Computed values

CaSn3GeO9 (C2) by PBEsol => energy of mixing from CaGe4O9 and CaSn4O9 in the C2 structure 55.50 meV/atom